Relaxed structures from a DFT study of Al on C's site next to Al on C's site in C (Fd-3m)

They can include metastable forms and reference structures, such as a clean host or a free molecule. Learned potentials proposed many of the starting structures, and made any amorphous part.

A periodic cell (Al2C254, charge -1, net moment 1 μB), relaxed in HSE06:
256
Lattice="-7.0907 7.0907 7.0907 7.0907 -7.0907 7.0907 7.0907 7.0907 -7.0907" pbc="T T T"
C 6.211 6.197 -6.191
C 7.092 5.315 -5.31
C 5.319 7.091 -5.317
C 6.198 4.433 -4.43
C 9.736 4.444 -4.405
C 7.075 3.552 -3.545
C 5.313 5.321 -3.548
C 8.842 5.338 -3.543
C 3.548 7.096 -3.548
C 5.316 8.864 -3.547
C 3.549 10.63 -3.546
C 10.533 3.643 -3.42
C 2.665 2.663 -2.659
C 6.194 2.66 -2.66
C 4.429 4.43 -2.666
C 7.946 4.452 -2.654
C 2.665 6.211 -2.665
C 6.195 6.212 -2.661
C 4.431 7.978 -2.662
C 2.665 9.742 -2.659
C 9.646 2.731 -2.615
C 3.547 1.773 -1.771
C 7.074 1.775 -1.77
C 10.511 1.816 -1.762
C 5.312 3.543 -1.777
C 1.787 3.557 -1.771
C 3.546 5.314 -1.785
C 7.073 5.328 -1.775
C 5.314 7.091 -1.78
C 3.546 8.859 -1.776
C 1.786 10.621 -1.771
C 8.794 3.577 -1.744
C 2.668 0.886 -0.879
C 6.196 0.888 -0.885
C 9.711 0.895 -0.873
C 0.921 2.676 -0.855
C 4.429 2.659 -0.885
C 7.944 2.668 -0.869
C 11.508 2.659 -0.896
C 2.663 4.434 -0.888
C 6.193 4.427 -0.892
C 9.733 4.445 -0.877
C 4.426 6.189 -0.907
C 7.972 6.208 -0.891
C 2.651 7.971 -0.899
C 4.433 9.745 -0.886
C 0.045 -0.007 0.042
C 3.55 -0.004 0.006
C 7.084 0.004 0
C 10.633 0.007 -0.006
C 1.793 1.775 0.02
C 5.313 1.773 0.003
C 8.838 1.775 0.013
C 12.406 1.766 0.002
C 3.546 3.546 0.002
C 7.072 3.544 0.008
C 10.627 3.547 0.001
C -0.001 3.555 0.012
C 1.766 5.313 -0.005
C 5.313 5.303 -0.018
C 3.538 7.062 -0.036
C 7.091 7.089 -0.012
C 1.751 8.861 -0.019
C 5.316 8.861 -0.008
C 0.002 10.629 0.003
C 3.554 10.622 0.012
C 4.402 7.936 0.84
C 2.671 -0.895 0.898
C 6.206 -0.879 0.885
C 9.752 -0.88 0.882
C 0.913 0.884 0.911
C 4.432 0.886 0.891
C 7.966 0.892 0.893
C 11.52 0.886 0.885
C -0.887 2.658 0.888
C 2.668 2.661 0.896
C 6.194 2.661 0.893
C 9.743 2.659 0.887
C 0.881 4.432 0.891
C 4.428 4.431 0.886
C 7.972 4.427 0.886
C 2.642 6.195 0.874
C 6.198 6.178 0.857
C 0.855 7.972 0.866
C 2.645 9.724 0.874
C 0.892 11.516 0.893
C 1.703 7.062 1.742
C 5.315 7.055 1.718
C 3.442 8.738 1.675
C 3.554 -1.784 1.787
C 10.637 -1.77 1.771
C 7.116 -1.742 1.772
C 1.786 -0.002 1.788
C 5.317 0.001 1.775
C 8.869 0.011 1.771
C 0.003 1.772 1.777
C 3.549 1.774 1.779
C 7.083 1.774 1.777
C 10.635 1.774 1.771
C 1.771 3.545 1.776
C 5.313 3.546 1.776
C 8.862 3.543 1.773
C -0.019 5.31 1.774
C 3.537 5.317 1.771
C 7.09 5.307 1.764
C -0.016 8.864 1.767
C -1.777 10.632 1.777
C 1.775 10.628 1.781
C 6.26 7.917 2.497
C 6.245 -2.621 2.641
C 2.556 7.933 2.587
C 9.752 -2.654 2.656
C 0.879 -0.877 2.667
C 4.433 -0.886 2.664
C 7.992 -0.867 2.655
C 11.521 -0.884 2.657
C -0.889 0.889 2.66
C 2.665 0.887 2.667
C 6.201 0.889 2.661
C 9.753 0.891 2.656
C 0.885 2.659 2.661
C 4.431 2.661 2.662
C 7.975 2.657 2.659
C 11.522 2.656 2.657
C -0.897 4.425 2.657
C 2.652 4.431 2.66
C 6.203 4.431 2.66
C 0.853 6.188 2.65
C 4.418 6.214 2.659
C -0.897 7.979 2.658
C -2.661 9.749 2.66
C 0.865 9.755 2.654
Al 4.592 9.537 2.872
C 7.125 -3.497 3.55
C 5.316 -1.764 3.548
C 8.878 -1.755 3.543
C -0.007 0.007 3.544
C 3.546 0.003 3.55
C 7.091 0.006 3.544
C 1.773 1.774 3.546
C 5.316 1.775 3.545
C 8.864 1.773 3.544
C -0.008 3.541 3.545
C 3.544 3.547 3.544
C 7.094 3.541 3.547
C -1.778 5.315 3.545
C 1.748 5.305 3.543
C -3.543 7.089 3.545
C -0.017 7.088 3.543
C 3.42 7.08 3.502
C -1.779 8.863 3.546
C 1.728 8.876 3.533
C 5.315 5.316 3.552
C 4.008 8.17 4.239
Al 5.742 8.2 4.209
C 8.003 -2.631 4.429
C 2.651 -0.874 4.438
C 6.203 -0.88 4.431
C 0.883 0.891 4.43
C 4.431 0.89 4.431
C 7.974 0.888 4.427
C -0.89 2.658 4.43
C 2.662 2.662 4.427
C 6.202 2.658 4.429
C -2.659 4.428 4.432
C 0.875 4.426 4.427
C 4.429 4.433 4.433
C 8.003 4.407 4.435
C -4.423 6.197 4.432
C -0.894 6.204 4.43
C 2.62 6.191 4.424
C -2.66 7.977 4.432
C 0.864 7.981 4.428
C 6.26 -4.27 4.492
C 4.402 -2.612 4.473
C 6.254 6.132 4.461
C 7.091 -1.761 5.32
C 3.538 -1.736 5.347
C 1.769 0.008 5.316
C 5.314 0.007 5.318
C 8.86 0.002 5.311
C 0.001 1.775 5.312
C 3.548 1.776 5.313
C 7.084 1.774 5.311
C -1.773 3.543 5.317
C 1.778 3.547 5.307
C 5.319 3.544 5.318
C -3.541 5.312 5.322
C -0.007 5.318 5.314
C 3.542 5.324 5.311
C 7.135 5.277 5.325
C -5.304 7.084 5.325
C -1.778 7.091 5.318
C 1.749 7.091 5.318
C 7.154 -5.27 5.37
C 5.315 -3.491 5.354
C 5.455 6.935 5.474
C 6.198 -2.629 6.231
C 4.426 -0.865 6.22
C 7.972 -0.882 6.201
C -0.888 0.887 6.198
C 2.665 0.893 6.197
C 6.195 0.889 6.197
C 0.902 2.664 6.185
C 4.43 2.661 6.202
C 7.97 2.651 6.195
C -4.42 4.42 6.213
C -0.884 4.433 6.197
C 2.661 4.437 6.199
C 6.211 4.419 6.212
C -6.181 6.193 6.216
C -2.656 6.206 6.203
C 0.876 6.206 6.203
C 4.438 6.184 6.225
C 6.254 -6.234 6.277
C 1.766 -1.767 7.096
C 5.313 -1.755 7.106
C 3.546 0.012 7.095
C 7.073 0.003 7.081
C 1.787 1.775 7.073
C 5.313 1.776 7.088
C 0.026 3.546 7.061
C 3.546 3.548 7.089
C -5.303 5.308 7.101
C -1.774 5.323 7.086
C 1.775 5.324 7.085
C 5.315 5.296 7.113
C 0.912 0.889 7.949
C -0.846 2.677 7.939
C 4.428 -2.658 7.978
C 2.663 -0.884 7.975
C 6.193 -0.88 7.982
C 4.429 0.893 7.979
C 2.662 2.662 7.972
C 6.198 2.657 7.976
C -2.635 4.425 7.984
C 0.896 4.44 7.969
C 4.433 4.422 7.987
C 0.034 1.769 8.815
C -1.65 3.609 8.8
C 5.313 -3.549 8.863
C 3.546 -1.775 8.863
C 1.787 -0.002 8.852
C 5.312 0.005 8.866
C 3.547 1.777 8.862
C 1.777 3.55 8.858
C 2.668 -2.669 9.748
C 0.921 -0.918 9.733
C 4.429 -0.887 9.75
C 2.665 0.886 9.746
C 0.89 2.663 9.746
C 1.793 -1.792 10.634
C 0.063 -0.052 10.588
C 1.785 1.78 10.629
C 3.547 3.547 10.632
C 0.924 0.891 11.518

A periodic cell (Al2C254, charge +1, net moment 1 μB), relaxed in DD-r2SCAN (17.3% exact exchange):
256
Lattice="-7.0916 7.0916 7.0916 7.0916 -7.0916 7.0916 7.0916 7.0916 -7.0916" pbc="T T T"
C 6.203 6.2 -6.198
C 7.093 5.315 -5.316
C 5.318 7.092 -5.315
C 6.204 4.431 -4.432
C 4.433 6.207 -4.431
C 3.551 3.548 -3.549
C 5.319 5.319 -3.548
C 3.551 7.099 -3.545
C 2.67 2.666 -2.659
C 4.434 4.43 -2.664
C 7.968 4.435 -2.659
C 2.67 6.216 -2.662
C 6.204 6.206 -2.663
C 4.434 7.98 -2.66
C 2.661 9.75 -2.658
C 9.711 2.662 -2.635
C 3.55 1.773 -1.773
C 7.082 1.771 -1.772
C 5.318 3.541 -1.779
C 1.792 3.564 -1.772
C 8.833 3.555 -1.753
C 3.551 5.317 -1.782
C 7.086 5.319 -1.777
C 5.318 7.09 -1.778
C 3.546 8.864 -1.773
C 1.777 10.633 -1.768
C 10.571 1.77 -1.733
C 2.667 0.888 -0.881
C 6.201 0.887 -0.887
C 9.712 0.886 -0.856
C 4.433 2.658 -0.887
C 7.961 2.657 -0.877
C 2.668 4.437 -0.886
C 6.201 4.422 -0.897
C 0.888 6.214 -0.884
C 4.432 6.193 -0.903
C 2.655 7.976 -0.893
C 0.924 2.69 -0.85
C 0.005 -0.006 0.011
C 3.55 -0.003 0.003
C 7.087 0.006 0
C 10.62 -0.001 0.017
C 1.789 1.776 0.016
C 5.317 1.772 0
C 8.843 1.773 0.018
C 3.548 3.544 0
C 7.083 3.541 0
C 0 3.563 0.017
C 1.77 5.317 -0.002
C 5.318 5.299 -0.022
C 3.538 7.069 -0.028
C 1.762 8.862 -0.006
C 0.002 10.633 0.003
C 6.204 6.172 0.848
C 4.411 7.941 0.848
C 2.664 -0.891 0.892
C 6.21 -0.874 0.883
C 9.747 -0.886 0.895
C 0.891 0.888 0.894
C 4.433 0.887 0.888
C 7.969 0.891 0.896
C 11.517 0.886 0.896
C -0.887 2.666 0.896
C 2.667 2.66 0.895
C 6.201 2.657 0.887
C 9.746 2.659 0.891
C 0.885 4.436 0.895
C 4.432 4.426 0.882
C 7.979 4.423 0.88
C -0.892 6.214 0.896
C 2.649 6.195 0.88
C 0.874 7.973 0.883
C -0.888 9.75 0.888
C 2.657 9.726 0.893
C 0.891 11.519 0.892
C 5.316 7.047 1.704
C 3.459 8.749 1.726
C 3.557 -1.778 1.781
C 10.639 -1.772 1.776
C 7.123 -1.733 1.769
C 1.776 -0.002 1.776
C 5.32 0.005 1.773
C 8.869 0.013 1.778
C -0.001 1.773 1.777
C 3.549 1.772 1.776
C 7.087 1.774 1.777
C 10.636 1.777 1.778
C -1.777 3.547 1.778
C 1.772 3.543 1.776
C 5.316 3.54 1.77
C 8.865 3.543 1.774
C -0.014 5.313 1.778
C 3.538 5.31 1.767
C 7.092 5.3 1.755
C -1.775 7.096 1.777
C 1.732 7.06 1.769
C -0.006 8.862 1.773
C -1.773 10.634 1.776
C 1.777 10.625 1.781
C 6.255 -2.602 2.637
C 2.601 7.928 2.637
C 2.66 -2.661 2.67
C 9.758 -2.654 2.659
C 0.883 -0.883 2.66
C 4.435 -0.88 2.66
C 7.996 -0.863 2.659
C -0.888 0.887 2.661
C 2.66 0.887 2.66
C 6.204 0.891 2.661
C 9.755 0.894 2.662
C -2.659 2.659 2.662
C 0.885 2.658 2.661
C 4.433 2.657 2.66
C 7.978 2.658 2.661
C -0.894 4.428 2.662
C 2.653 4.425 2.659
C 6.206 4.421 2.652
C -2.659 6.205 2.661
C 0.862 6.187 2.659
C 4.422 6.195 2.651
C -0.891 7.978 2.661
C -2.658 9.75 2.66
C 0.88 9.748 2.66
C 7.139 -3.473 3.544
C 5.328 -1.751 3.543
C 8.886 -1.749 3.546
C -0.002 0.002 3.545
C 3.547 0.005 3.545
C 7.096 0.011 3.546
C -1.773 1.773 3.547
C 1.772 1.772 3.544
C 5.319 1.774 3.546
C 8.866 1.776 3.548
C -3.543 3.542 3.548
C -0.008 3.54 3.546
C 3.543 3.54 3.542
C 7.092 3.542 3.546
C -1.777 5.317 3.548
C 1.748 5.297 3.546
C 5.306 5.3 3.533
C 3.472 7.044 3.544
C -3.542 7.091 3.546
C -0.011 7.087 3.546
C -1.774 8.864 3.546
C 1.751 8.855 3.543
C -0.005 10.636 3.545
C 1.76 -1.76 3.551
C 3.447 -3.447 3.67
C 8.013 -2.619 4.432
C 2.656 -0.877 4.433
C 6.21 -0.873 4.434
C 0.885 0.888 4.429
C 4.434 0.89 4.43
C 7.979 0.892 4.432
C -0.889 2.657 4.431
C 2.661 2.657 4.427
C 6.205 2.658 4.432
C -2.659 4.43 4.434
C 0.875 4.421 4.43
C 4.425 4.421 4.433
C 7.984 4.424 4.432
C -4.425 6.199 4.432
C -0.892 6.204 4.432
C 2.619 6.17 4.432
C 6.197 6.152 4.425
C -2.658 7.978 4.432
C 0.872 7.973 4.434
C -0.891 9.748 4.43
C 6.256 -4.225 4.475
C 4.429 -2.62 4.457
C 4.224 7.927 4.475
C 7.099 -1.753 5.324
C 3.537 -1.742 5.338
C 1.772 0.005 5.315
C 5.32 0.009 5.32
C 8.865 0.005 5.315
C 0.001 1.773 5.313
C 3.55 1.773 5.313
C 7.09 1.775 5.318
C -1.773 3.545 5.319
C 1.774 3.54 5.31
C 5.318 3.541 5.319
C -3.542 5.314 5.324
C -0.006 5.317 5.315
C 3.527 5.299 5.319
C 7.097 5.307 5.324
C -5.307 7.086 5.324
C -1.775 7.092 5.318
C 1.753 7.084 5.324
C 7.159 -5.245 5.382
C 5.321 -3.48 5.359
C 5.244 7.024 5.382
C 4.424 -4.424 6.21
C 2.653 -2.654 6.209
C 6.205 -2.621 6.236
C 0.888 -0.888 6.196
C 4.434 -0.87 6.215
C -0.886 0.885 6.198
C 2.669 0.89 6.195
C 6.204 0.89 6.205
C -2.658 2.658 6.206
C 0.899 2.659 6.188
C 4.433 2.658 6.204
C 7.975 2.656 6.204
C -4.426 4.425 6.215
C -0.885 4.436 6.198
C 2.654 4.423 6.206
C 6.203 4.424 6.211
C -6.204 6.203 6.207
C -2.656 6.208 6.204
C 0.877 6.203 6.207
C 4.401 6.167 6.242
C 6.198 -6.198 6.257
C 5.307 -5.307 7.108
C 3.54 -3.541 7.097
C 1.771 -1.772 7.091
C 5.318 -1.752 7.109
C 0.005 -0.006 7.074
C 3.55 0.008 7.092
C 7.086 0.004 7.092
C -1.774 1.774 7.084
C 1.792 1.773 7.07
C 5.319 1.775 7.092
C -3.535 3.534 7.109
C 3.547 3.543 7.092
C 0.022 3.553 7.064
C -5.314 5.313 7.098
C -1.77 5.329 7.085
C 1.774 5.321 7.09
C 5.315 5.302 7.108
C 0.919 0.887 7.94
C -0.85 2.68 7.94
C 4.432 -2.655 7.983
C 2.668 -0.888 7.972
C 4.434 0.89 7.979
C 2.665 2.659 7.973
C -2.635 4.434 7.984
C 0.896 4.442 7.972
C 4.431 4.424 7.986
C 1.791 -0.001 8.847
C 0.044 1.775 8.796
C -1.658 3.633 8.818
C 3.548 -1.774 8.866
C 3.551 1.775 8.862
C 1.781 3.553 8.858
C -0.839 0.839 9.544
C 0.923 -0.924 9.721
C 2.67 0.885 9.744
C 0.896 2.669 9.743
C 2.667 -2.668 9.751
Al -2.38 2.379 9.981
C 1.789 -1.79 10.635
C 0.064 -0.064 10.565
C 1.791 1.785 10.625
Al -1.144 1.144 11.272
C 0.939 0.894 11.516

A periodic cell (Al2C254), relaxed in DD-r2SCAN (17.3% exact exchange):
256
Lattice="-7.0916 7.0916 7.0916 7.0916 -7.0916 7.0916 7.0916 7.0916 -7.0916" pbc="T T T"
C 6.203 6.2 -6.199
C 7.095 5.315 -5.315
C 5.318 7.092 -5.315
C 6.205 4.43 -4.432
C 4.433 6.206 -4.431
C 7.089 3.545 -3.545
C 5.32 5.318 -3.549
C 3.551 7.098 -3.546
C 2.668 2.665 -2.659
C 4.433 4.428 -2.666
C 7.967 4.435 -2.655
C 2.669 6.215 -2.663
C 6.203 6.205 -2.663
C 4.434 7.98 -2.662
C 2.66 9.75 -2.658
C 9.7 2.684 -2.613
C 3.548 1.773 -1.773
C 7.082 1.772 -1.77
C 5.317 3.54 -1.779
C 1.79 3.563 -1.772
C 3.551 5.314 -1.785
C 7.086 5.318 -1.778
C 5.318 7.088 -1.781
C 3.546 8.864 -1.775
C 1.776 10.634 -1.768
C 10.563 1.774 -1.728
C 8.827 3.548 -1.744
C 2.665 0.887 -0.881
C 6.2 0.887 -0.887
C 9.71 0.888 -0.852
C 0.92 2.687 -0.851
C 4.432 2.657 -0.887
C 7.955 2.66 -0.869
C 2.667 4.436 -0.887
C 6.2 4.421 -0.896
C 0.887 6.214 -0.885
C 4.43 6.188 -0.909
C 2.655 7.974 -0.896
C 0.003 -0.005 0.009
C 3.548 -0.005 0.004
C 7.086 0.004 0.001
C 10.619 -0.001 0.018
C 1.787 1.776 0.016
C 5.315 1.771 0.001
C 8.84 1.773 0.021
C 3.547 3.543 0
C 7.079 3.54 0.004
C -0.001 3.563 0.018
C 1.77 5.317 -0.002
C 5.317 5.298 -0.024
C 3.542 7.062 -0.036
C 1.764 8.863 -0.008
C 0.003 10.634 0.004
C 6.202 6.171 0.847
C 4.407 7.932 0.836
C 6.208 -0.877 0.884
C 9.746 -0.886 0.895
C 0.891 0.887 0.893
C 4.432 0.885 0.888
C 7.967 0.891 0.897
C 11.517 0.886 0.896
C -0.888 2.665 0.896
C 2.666 2.659 0.894
C 6.198 2.657 0.89
C 9.745 2.66 0.893
C 0.885 4.436 0.895
C 4.431 4.426 0.881
C 7.976 4.424 0.883
C -0.892 6.215 0.897
C 2.65 6.195 0.878
C 0.875 7.974 0.884
C 2.661 9.722 0.889
C -0.887 9.75 0.888
C 0.894 11.516 0.894
C 5.317 7.047 1.7
C 3.475 8.734 1.703
C 10.639 -1.773 1.775
C 7.12 -1.737 1.77
C 1.776 -0.005 1.776
C 5.318 0.002 1.774
C 8.868 0.012 1.779
C -0.001 1.773 1.776
C 3.548 1.771 1.776
C 7.084 1.773 1.779
C 10.635 1.777 1.779
C -1.778 3.547 1.779
C 1.772 3.543 1.775
C 5.314 3.54 1.771
C 8.863 3.543 1.775
C -0.013 5.314 1.779
C 3.538 5.311 1.767
C 7.091 5.301 1.756
C -1.774 7.098 1.779
C 1.735 7.062 1.77
C -0.003 8.864 1.774
C -1.772 10.634 1.776
C 1.786 10.625 1.786
C 6.25 -2.609 2.635
C 2.608 7.932 2.635
C 2.661 -2.662 2.689
C 9.756 -2.654 2.659
C 0.883 -0.884 2.663
C 4.434 -0.885 2.662
C 7.994 -0.864 2.658
C -0.888 0.887 2.661
C 2.66 0.885 2.66
C 6.202 0.889 2.662
C 9.754 0.893 2.662
C -2.66 2.659 2.662
C 0.885 2.657 2.66
C 4.432 2.657 2.66
C 7.976 2.658 2.661
C -0.894 4.428 2.662
C 2.653 4.426 2.659
C 6.204 4.423 2.653
C -2.66 6.206 2.661
C 0.863 6.188 2.658
C 4.422 6.197 2.65
C -0.89 7.98 2.662
C 0.884 9.748 2.662
C -2.658 9.75 2.66
C 7.136 -3.473 3.545
C 1.764 -1.765 3.547
C 5.32 -1.759 3.548
C 8.885 -1.749 3.546
C -0.002 0.001 3.544
C 3.546 0.002 3.547
C 7.094 0.008 3.547
C -1.774 1.773 3.546
C 1.773 1.771 3.543
C 5.318 1.773 3.546
C 8.864 1.776 3.548
C -3.544 3.543 3.548
C -0.008 3.54 3.546
C 3.543 3.54 3.542
C 7.091 3.542 3.546
C -1.777 5.318 3.548
C 1.748 5.298 3.546
C 5.305 5.303 3.534
C 3.472 7.047 3.545
C -3.544 7.092 3.546
C -0.01 7.088 3.547
C -1.774 8.864 3.546
C 1.758 8.862 3.548
C -3.541 10.639 3.542
C 3.475 -3.476 3.677
C 8.011 -2.62 4.431
C 2.655 -0.877 4.437
C 6.206 -0.876 4.434
C 0.885 0.887 4.428
C 4.434 0.889 4.431
C 7.977 0.89 4.432
C -0.889 2.657 4.43
C 2.662 2.657 4.426
C 6.204 2.658 4.432
C -2.66 4.43 4.433
C 0.876 4.421 4.428
C 4.425 4.423 4.432
C 7.982 4.426 4.431
C -4.427 6.2 4.431
C -0.892 6.205 4.432
C 2.619 6.171 4.431
C 6.195 6.16 4.424
C -2.659 7.979 4.432
C 0.875 7.976 4.434
C -0.89 9.748 4.431
C 6.255 -4.217 4.484
C 4.407 -2.609 4.478
C 4.216 7.927 4.484
C 7.097 -1.754 5.325
C 3.542 -1.737 5.348
C 1.773 0.004 5.314
C 5.318 0.008 5.322
C 8.865 0.005 5.314
C 0.002 1.772 5.31
C 3.551 1.773 5.312
C 7.089 1.775 5.318
C -1.773 3.545 5.317
C 1.776 3.54 5.307
C 5.318 3.542 5.319
C -3.543 5.315 5.323
C -0.006 5.318 5.314
C 3.528 5.301 5.319
C 7.095 5.31 5.323
C -5.311 7.087 5.323
C -1.776 7.093 5.318
C 1.752 7.085 5.325
C 7.15 -5.247 5.378
C 5.317 -3.473 5.364
C 5.245 7.032 5.378
C 4.422 -4.423 6.213
C 2.65 -2.651 6.216
C 6.202 -2.62 6.239
C 0.887 -0.888 6.196
C 4.43 -0.864 6.222
C -0.886 0.884 6.195
C 2.669 0.89 6.195
C 6.203 0.89 6.205
C -2.658 2.657 6.204
C 0.902 2.66 6.183
C 4.433 2.658 6.205
C 7.974 2.655 6.202
C -4.426 4.425 6.214
C -0.883 4.435 6.195
C 2.655 4.424 6.205
C 6.203 4.426 6.211
C -6.205 6.204 6.207
C -2.657 6.208 6.202
C 0.877 6.204 6.207
C 4.403 6.17 6.24
C 6.195 -6.197 6.25
C 5.305 -5.307 7.108
C 3.538 -3.539 7.1
C 1.77 -1.771 7.094
C 5.317 -1.749 7.113
C 0.005 -0.006 7.072
C 3.551 0.012 7.096
C 7.086 0.005 7.093
C -1.772 1.771 7.077
C 1.793 1.773 7.068
C 5.32 1.776 7.093
C -3.534 3.533 7.106
C 0.028 3.548 7.055
C 3.547 3.543 7.091
C -5.313 5.312 7.098
C -1.772 5.327 7.084
C 1.774 5.32 7.09
C 5.314 5.303 7.107
C 0.92 0.888 7.938
C -0.842 2.684 7.928
C 4.431 -2.654 7.985
C 2.667 -0.886 7.975
C 4.433 0.893 7.982
C 2.665 2.66 7.973
C -2.631 4.429 7.981
C 0.896 4.44 7.97
C 4.432 4.424 7.986
C -4.426 6.196 7.985
C 1.79 -0.001 8.848
C 0.044 1.774 8.792
C -1.643 3.616 8.795
C 3.547 -1.773 8.867
C 3.55 1.777 8.863
C 1.78 3.552 8.858
C -3.534 5.304 8.877
C -0.836 0.835 9.536
C 0.92 -0.921 9.723
C 2.668 0.886 9.745
C 0.893 2.668 9.742
C 2.666 -2.667 9.752
Al -2.451 2.45 9.96
C 1.787 -1.788 10.634
C 0.058 -0.06 10.565
C 1.788 1.785 10.625
Al -1.178 1.177 11.234
C 0.93 0.895 11.515
